First-principles data

HSE06 hybrid DFT run on monoclinic gallia, Ca_Ga-Li_Ga, lowest formation energy configuration for each q (remark: not checked against measurements) finished: change in formation energy at a hydrostatic volume change of -1.5% (charge -1, Fermi level at the valence band top) = 190 meV, change in formation energy at a hydrostatic volume change of +1.5% (charge -1, Fermi level at the valence band top) = -210 meV, change in formation energy at -2% biaxial strain in the (001) plane (charge -1, Fermi level at the valence band top) = 520 meV, change in formation energy at +2% biaxial strain in the (001) plane (charge -1, Fermi level at the valence band top) = -720 meV, change in formation energy at -1% strain under uniaxial stress along [100] (charge -1, Fermi level at the valence band top) = 85 meV, change in formation energy at +1% strain under uniaxial stress along [100] (charge -1, Fermi level at the valence band top) = -96 meV
HSE06 hybrid DFT run on 4H-silicon carbide, Cl_C-Sc_Si, lowest formation energy configuration for each q (remark: not checked against measurements) finished: change in formation energy at a hydrostatic volume change of -1.5% (charge +1, Fermi level at the valence band top) = 430 meV, change in formation energy at a hydrostatic volume change of +1.5% (charge +1, Fermi level at the valence band top) = -423 meV, change in formation energy at -2% biaxial strain in the (001) plane (charge +1, Fermi level at the valence band top) = 1439 meV, change in formation energy at +2% biaxial strain in the (001) plane (charge +1, Fermi level at the valence band top) = -1267 meV, change in formation energy at -1% strain under uniaxial stress along [100] in the most favourable orientation (charge +1, Fermi level at the valence band top) = 319 meV, change in formation energy at +1% strain under uniaxial stress along [100] in the most favourable orientation (charge +1, Fermi level at the valence band top) = -247 meV
HSE06 hybrid DFT run on MgO (magnesia), N_O-Ti_Mg, lowest formation energy configuration for each q (remark: the supercell may bias an open shell's anisotropy; not checked against measurements) finished: change in formation energy at a hydrostatic volume change of -1.5% (charge 0) = 64 meV, change in formation energy at a hydrostatic volume change of +1.5% (charge 0) = -60 meV, change in formation energy at -2% biaxial strain in the (001) plane in the most favourable orientation (charge 0) = 110 meV, change in formation energy at +2% biaxial strain in the (001) plane in the most favourable orientation (charge 0) = -137 meV, change in formation energy at -1% strain under uniaxial stress along [110] in the most favourable orientation (charge 0) = 23 meV, change in formation energy at +1% strain under uniaxial stress along [110] in the most favourable orientation (charge 0) = -36 meV
HSE06 hybrid DFT run on bixbyite In2O3 [Ia-3], Mg on In's site next to a vacancy of In, in its lowest form at each charge (remark: the supercell may bias an open shell's anisotropy; not checked against measurements) finished: change in formation energy at a hydrostatic volume change of -1.5% (charge -1, Fermi level at the valence band top) = -36 meV, change in formation energy at a hydrostatic volume change of +1.5% (charge -1, Fermi level at the valence band top) = 10 meV, change in formation energy at -2% biaxial strain in the (001) plane in the most favourable orientation (charge -1, Fermi level at the valence band top) = -214 meV, change in formation energy at +2% biaxial strain in the (001) plane in the most favourable orientation (charge -1, Fermi level at the valence band top) = -162 meV, change in formation energy at -1% strain under uniaxial stress along [110] in the most favourable orientation (charge -1, Fermi level at the valence band top) = -91 meV, change in formation energy at +1% strain under uniaxial stress along [110] in the most favourable orientation (charge -1, Fermi level at the valence band top) = -49 meV
HSE06 hybrid DFT run on HfZrO4 [Pc], Mg on Hf's site next to Y on Zr's site, an ordered alloy, in its lowest form at each charge (remark: not checked against measurements) finished: change in formation energy at a hydrostatic volume change of -1.5% (charge -1, Fermi level at the valence band top) = 145 meV, change in formation energy at a hydrostatic volume change of +1.5% (charge -1, Fermi level at the valence band top) = -158 meV, change in formation energy at -2% biaxial strain in the (001) plane (charge -1, Fermi level at the valence band top) = 189 meV, change in formation energy at +2% biaxial strain in the (001) plane (charge -1, Fermi level at the valence band top) = -317 meV, change in formation energy at -1% strain under uniaxial stress along [100] (charge -1, Fermi level at the valence band top) = -15 meV, change in formation energy at +1% strain under uniaxial stress along [100] (charge -1, Fermi level at the valence band top) = 1 meV
HSE06 hybrid DFT run on AlN (aluminum nitride), B_Al-Y_Al, lowest formation energy configuration for each q (remark: not checked against measurements) finished: change in formation energy at a hydrostatic volume change of -1.5% (charge -1, Fermi level at the valence band top) = 169 meV, change in formation energy at a hydrostatic volume change of +1.5% (charge -1, Fermi level at the valence band top) = -169 meV, change in formation energy at -2% biaxial strain in the (001) plane (charge -1, Fermi level at the valence band top) = 772 meV, change in formation energy at -1% strain under uniaxial stress along [100] in the most favourable orientation (charge -1, Fermi level at the valence band top) = 23 meV, change in formation energy at +1% strain under uniaxial stress along [100] in the most favourable orientation (charge -1, Fermi level at the valence band top) = -212 meV
HSE06 hybrid DFT run on GaN (gallium(III) nitride), B_Ga-Zn_Ga, lowest formation energy configuration for each q (remark: not checked against measurements) finished: change in formation energy at a hydrostatic volume change of -1.5% (charge 0) = -95 meV, change in formation energy at a hydrostatic volume change of +1.5% (charge 0) = 83 meV, change in formation energy at -2% biaxial strain in the (001) plane (charge 0) = -139 meV, change in formation energy at +2% biaxial strain in the (001) plane (charge 0) = 23 meV, change in formation energy at -1% strain under uniaxial stress along [100] in the most favourable orientation (charge 0) = -55 meV, change in formation energy at +1% strain under uniaxial stress along [100] in the most favourable orientation (charge 0) = -16 meV
HSE06 hybrid DFT run on alpha-quartz silicon dioxide [P3_221, #154], Al_Si-F_O, lowest formation energy configuration for each q (remark: not checked against measurements) finished: change in formation energy at a hydrostatic volume change of -1.5% (charge 0) = 29 meV, change in formation energy at a hydrostatic volume change of +1.5% (charge 0) = -30 meV, change in formation energy at -2% biaxial strain in the (001) plane (charge 0) = 72 meV, change in formation energy at +2% biaxial strain in the (001) plane (charge 0) = -78 meV, change in formation energy at -1% strain under uniaxial stress along [100] in the most favourable orientation (charge 0) = 3 meV, change in formation energy at +1% strain under uniaxial stress along [100] in the most favourable orientation (charge 0) = -30 meV